{"formula": "Cu5RuWNb", "sg": "No. 25", "xc": "MACE-MPA-0 (machine-learned potential)", "Hill shear modulus [GPa]": 48.84, "VRH-averaged elastic modulus E [GPa]": 133.4, "VRH Poisson's ratio": 0.365, "longitudinal sound velocity vl (polycrystalline) [km/s]": 4.674, "transverse sound velocity vt of the polycrystalline aggregate [km/s]": 2.154, "θD from elastic constants [K]": 301.8}
{"formula": "PbHf2", "sg": "No. 140", "xc": "DFT-HSE06", "E_f [eV atom⁻¹]": -0.06}
{"formula": "Si5CSn4", "sg": "No. 160", "case": "(11-20) in-plane biaxial strain of -0.5%", "xc": "DFT-r2SCAN", "unit cell dimension c [angstrom]": 49.61, "density ρ [g/cm3]": 4.466, "mean nearest-neighbour distance [angstrom]": 2.399, "shortest Sn–X distance (X in the first shell) [angstrom]": 2.206, "longest center-to-vertex distance in the Sn coordination polyhedron [angstrom]": 2.594, "εzz (z normal to the (11-20) plane) [%]": 0.288}
{"formula": "Zn3CoTi8", "sg": "No. 123", "case": "shear strain of +3% between the [110] and [001] directions", "xc": "BEEF-vdW", "calculated bandgap energy [eV]": 0.00}
{"formula": "C10H4Br4N2", "sg": "No. 9", "case": "external pressure of 6 GPa", "xc": "HSE06+D3(BJ)", "softest optical mode frequency at q = 0 (negative if unstable) [cm-1]": 51.90}
{"formula": "SrCaP2Te3Se3", "sg": "No. 1", "xc": "PET-MAD-S 1.6+D3(BJ) (machine-learned potential)", "remark": "without LO-TO splitting", "highest phonon wavenumber at q = 0 (without LO–TO splitting) [cm-1]": 446}
{"formula": "PtNiMg4S8", "sg": "No. 12", "case": "+1.6% [100] uniaxial strain, lateral dimensions fixed", "xc": "DFT-r2SCAN", "mean nearest-neighbour distance [angstrom]": 2.382, "shortest S–X distance (X in the first shell) [angstrom]": 2.305, "longest center-to-vertex distance in the S coordination polyhedron [angstrom]": 2.615}
{"formula": "Pt6SiSb", "sg": "P4/mmm", "xc": "TM", "mean atomic volume [Å³ per atom]": 15.4}
{"formula": "WCuS4", "sg": "No. 13", "case": "external pressure of 4 GPa", "xc": "WC", "mean atomic volume [Å³ per atom]": 16.1}
{"formula": "FeMo4", "sg": "No. 87", "xc": "PBEsol+DMFT", "largest long-lived d-shell local moment in the paramagnetic state [Bohr magnetons]": 1.755, "instantaneous d-shell moment (maximum over sites) [Bohr magnetons]": 2.333}
{"formula": "Ag2Au5Ni", "sg": "No. 139", "xc": "DFT-PBEsol", "average DOS within approximately ±0.2 eV of the Fermi level [states/eV per atom]": 0.417, "Hill shear modulus [GPa]": 34.20, "VRH-averaged elastic modulus E [GPa]": 95.91, "C11 [GPa]": 188.2, "C12 [GPa]": 150.3, "C13 [GPa]": 150.0}
{"formula": "W2ZrNbC4", "sg": "No. 10", "xc": "DFT-r2SCAN", "average DOS within approximately ±0.4 eV of the Fermi level [states/eV per atom]": 0.337}
{"formula": "C24H12Cl4N4O2S8", "sg": "No. 2", "case": "external pressure of 1.5 GPa", "xc": "BEEF-vdW", "average DOS within approximately ±0.4 eV of the Fermi level [states/eV per atom]": 0.075}
{"formula": "MoCu2Cl6", "sg": "No. 148", "xc": "rev-vdW-DF2", "mean atomic volume [Å³ per atom]": 21.6}
{"formula": "TaTi", "sg": "P4/nmm", "case": "-3% biaxial strain in the (100) plane", "xc": "SevenNet-l3i5 (machine-learned potential)", "mean atomic volume [Å³ per atom]": 17.6}
{"formula": "Ga2O3", "sg": "No. 62", "case": "uniaxial [100] strain of +2.25%", "xc": "HSE06+D3(BJ)", "calculated bandgap energy [eV]": 3.27, "experiment": "unstrained Ga2O3 (C2/m): band gap = 4.9 eV (bulk)"}